DFT results

formula & method & interface energy [J/m²] \\
\hline
TiNi2Ga on Si(110) & DFT-r2SCAN & 0.38 \\